| formula | system | method | remark | result |
|---|---|---|---|---|
| non-crystalline Si3N4 with 4.3 surface NH2 and 4.3 surface NH per square nanometer | reaction N-H* + SiH3Cl → N-SiH3* + HCl, at a gas pressure of 10 Pa, in a 1.16 nm² simulation cell | transition-state theory on optB88-vdW//r²SCAN+rVV10 | r2SCAN+rVV10 missed its lab check on sticking probabilities; its edge-sharing tetrahedra may be unusually reactive; one patch of a glass that a learned potential made; the slab has a lower form | activation energy of the reaction from the adsorbed state, from the local Arrhenius slope at 250 °C 0.66 eV; base-10 logarithm of the unimolecular rate constant from the adsorbed state in s⁻¹ at 250 °C 6.6; log10 of the reaction probability at 250 °C -3.2 |
| clean TiN(100) surface | reaction SiMe3(NEt2) → C7H18NSi* + H* (by C-H scission, on the surface's metal atoms; SiMe3(NEt2) = (diethylamino)trimethylsilane), at a gas pressure of 10 Pa, in a 1.16 nm² simulation cell | transition-state theory on r²SCAN+rVV10 | this method missed its lab check on sticking probabilities; with estimated vibrations | activation energy of the reaction from the adsorbed state, from the local Arrhenius slope at 250 °C 1.64 eV; log10(ν / s⁻¹) of the reaction out of the adsorbed state at 250 °C 13.9; base-10 logarithm of the unimolecular rate constant from the adsorbed state in s⁻¹ at 250 °C -2.0; common logarithm of the rate coefficient for the reverse process (per second) at 250 °C 3.4; log10 of the reaction probability at 250 °C -12.5 |
| amorphous SiO2 with 4.1 OH per nm² | reaction O-H* + Hf(NMe2)4 → O-Hf(NMe2)3* + HNMe2 (Hf(NMe2)4 = tetrakis(dimethylamido)hafnium) at a full inhibitor layer of bis(dimethylamino)dimethylsilane (bound by SiMe2(NMe2)2 + H* → SiC4H12N* + C2H7N; 2.1 per nm²), less one molecule per cell,, 1.45 nm² cell, gas at 10 Pa | transition-state theory on rev-vdW-DF2//r²SCAN+rVV10 | not checked against measurements; from a constrained structure, not a true saddle; one patch of a glass that a learned potential made; the reference layer relaxed to a lower form; the slab has a lower form; with estimated vibrations | activation energy of the reaction from the adsorbed state, from the local Arrhenius slope at 250 °C 0.22 eV; base-10 logarithm of the unimolecular rate constant from the adsorbed state in s⁻¹ at 250 °C 7.7; common logarithm of the rate coefficient for the reverse process (per second) at 250 °C 1.7; log10 of the reaction probability at 250 °C -5.9 |
| bare Ru(0001) | reaction Hf(NEtMe)4 → C12H31HfN4* + H* (by C-H scission; Hf(NEtMe)4 = tetrakis(ethylmethylamido)hafnium) at a full inhibitor layer of butanal (bound by butanal → C4H7O* + ½ H2; 3.8 per nm²), less one molecule per cell,, 1.57 nm² cell, gas at 10 Pa | transition-state theory on r²SCAN+rVV10 | not checked against measurements; the inhibitors move aside, over an unknown barrier; with estimated vibrations | activation energy of the reaction from the adsorbed state, from the local Arrhenius slope at 250 °C 0.71 eV; log10(ν / s⁻¹) of the reaction out of the adsorbed state at 250 °C 9.7; base-10 logarithm of the unimolecular rate constant from the adsorbed state in s⁻¹ at 250 °C 2.9; common logarithm of the rate coefficient for the reverse process (per second) at 250 °C 4.8; log10 of the reaction probability at 250 °C -6.9 |
| bare Cu(111) | reaction [C4H9O3P]H* + Hf(NEtMe)4 → [C4H9O3P]Hf(NEtMe)3* + HNEtMe (Hf(NEtMe)4 = tetrakis(ethylmethylamido)hafnium) at a full inhibitor layer of butylphosphonic acid (bound by BuPO3H2 → PC4H10O3* + ½ H2; 5.4 per nm²), less one molecule per cell,, 1.48 nm² cell, gas at 10 Pa | transition-state theory on rev-vdW-DF2//r²SCAN+rVV10 | not checked against measurements; an unconfirmed saddle; the reference layer relaxed to a lower form; with estimated vibrations | activation energy of the reaction from the adsorbed state, from the local Arrhenius slope at 250 °C 1.79 eV; base-10 logarithm of the unimolecular rate constant from the adsorbed state in s⁻¹ at 250 °C -6.3; log10 of the reaction probability at 250 °C -22.6 |
| amorphous HfO2 surface bearing 6.7 OH groups per nm² | reaction [C5H13O2Si]* + HfCp(NMe2)3 → NMe2* + [C5H13O2Si]Hf(C5H5)(NMe2)2* (HfCp(NMe2)3 = (cyclopentadienyl)tris(dimethylamido)hafnium) at a full inhibitor layer of trimethoxy(propyl)silane (bound by Si(nPr)(OMe)3 + H* → SiC5H13O2* + CH4O; 2.5 per nm²), at a gas pressure of 10 Pa, in a 1.19 nm² simulation cell | transition-state theory on r²SCAN+rVV10 | not checked against measurements; from a constrained structure, not a true saddle; one patch of a glass that a learned potential made; with estimated vibrations | activation energy of the reaction from the adsorbed state, from the local Arrhenius slope at 250 °C 2.93 eV; log10(ν / s⁻¹) of the reaction out of the adsorbed state at 250 °C 8.1; base-10 logarithm of the unimolecular rate constant from the adsorbed state in s⁻¹ at 250 °C -20.1; log10 of the reaction probability at 250 °C -33.4 |
| amorphous Al2O3 surface bearing 7.2 OH groups per nm² | reaction O-H* + EtI → O-C2H5* + HI (EtI = iodoethane), at a gas pressure of 10 Pa, in a 1.11 nm² simulation cell | transition-state theory on HSE06-D3(BJ)//r²SCAN+rVV10 | r2SCAN+rVV10 missed its lab check on sticking probabilities; one patch of a glass that a learned potential made; other bonds change too; the slab has a lower form | activation energy of the reaction from the adsorbed state, from the local Arrhenius slope at 250 °C 0.81 eV; base-10 logarithm of the unimolecular rate constant from the adsorbed state in s⁻¹ at 250 °C 4.2; common logarithm of the rate coefficient for the reverse process (per second) at 250 °C 11.2; log10 of the reaction probability at 250 °C -5.9 |
| bare tungsten(110) | reaction OctPO3H2 → C8H18O3P* + H* (by O-H scission; OctPO3H2 = octylphosphonic acid), at a gas pressure of 10 Pa, in a 1.48 nm² simulation cell | transition-state theory on optB88-vdW//r²SCAN+rVV10 | r2SCAN+rVV10 missed its lab check on sticking probabilities; crowded by its periodic images | activation energy of the reaction from the adsorbed state, from the local Arrhenius slope at 250 °C 0.14 eV; base-10 logarithm of the unimolecular rate constant from the adsorbed state in s⁻¹ at 250 °C 12.0; common logarithm of the rate coefficient for the reverse process (per second) at 250 °C -3.3; log10 of the reaction probability at 250 °C 0.0 |
| Cu2O(100) with 5.6×10¹⁴ cm⁻² bridging OH (copper native oxide model) | reaction [C4H9S]* + Ru(EtCp)2 → EtCp* + [C4H9S]Ru(EtCp) (Ru(EtCp)2 = bis(ethylcyclopentadienyl)ruthenium) at a full inhibitor layer of butanethiol (bound by BuSH + OH* → C4H9S* + H2O; 5.6 per nm²), at a gas pressure of 10 Pa, in a 1.43 nm² simulation cell | transition-state theory on HSE06-D3(BJ)//r²SCAN+rVV10 | not checked against measurements; a surface atom is drawn up, over an unknown barrier; an inhibitor lifts off the surface, over an unknown barrier; crowded by its periodic images; from a constrained structure, not a true saddle; with estimated vibrations | activation energy of the reaction from the adsorbed state, from the local Arrhenius slope at 250 °C 6.77 eV; base-10 logarithm of the unimolecular rate constant from the adsorbed state in s⁻¹ at 250 °C -51.2 |
| hydroxylated m-ZrO2(-111) with 4.5 × 10¹⁴ bridging OH/cm² | reaction O-H* + Hf(NMe2)4 → O-Hf(NMe2)3* + HNMe2 (Hf(NMe2)4 = tetrakis(dimethylamido)hafnium) at a full inhibitor layer of aniline (bound by aniline + OH* → C6H6N* + H2O; 2.3 per nm²), at a gas pressure of 10 Pa, in a 1.33 nm² simulation cell | transition-state theory on optB88-vdW//r²SCAN+rVV10 | not checked against measurements; from a constrained structure, not a true saddle; the top may be a constrained point on the way into the layer; with estimated vibrations | activation energy of the reaction from the adsorbed state, from the local Arrhenius slope at 250 °C 0.36 eV; base-10 logarithm of the unimolecular rate constant from the adsorbed state in s⁻¹ at 250 °C 8.6; common logarithm of the rate coefficient for the reverse process (per second) at 250 °C 11.1; log10 of the reaction probability at 250 °C -0.2 |
| bare molybdenum(110) | reaction [C4H9S]* + MoOF4 → F* + [C4H9S]MoOF3* at a full inhibitor layer of butanethiol (bound by BuSH → C4H9S* + ½ H2; 5.9 per nm²), less one molecule per cell,, at a gas pressure of 10 Pa, in a 1.54 nm² simulation cell | transition-state theory on r²SCAN+rVV10 | not checked against measurements; a structure isn't fully relaxed; from a constrained structure, not a true saddle; the adsorbed precursor is ionized, so this holds only at about one per cell; the top may be a constrained point on the way into the layer; with estimated vibrations | activation energy of the reaction from the adsorbed state, from the local Arrhenius slope at 400 °C 0.14 eV; log10(ν / s⁻¹) of the reaction out of the adsorbed state at 400 °C 12.2; base-10 logarithm of the unimolecular rate constant from the adsorbed state in s⁻¹ at 400 °C 11.1 |